## InGaZnO₄ (amorphous, quench rate = 3 K/ps), O atom (bonded to 3 Ga; 2.73 Å from the defect) at an O vacancy (charge +2; the missing O was bonded to 1 In, 1 Ga and 1 Zn; nearest metals Ga at 2.2 Å, In at 2.3 Å, Zn at 2.3 Å, Zn at 2.7 Å and Zn at 3.2 Å)
r²SCAN results
remark: such values missed their lab check; a learned potential made the glass
quadrupole coupling C_Q of ¹⁷O: 5.17 MHz
field-gradient asymmetry η: 0.33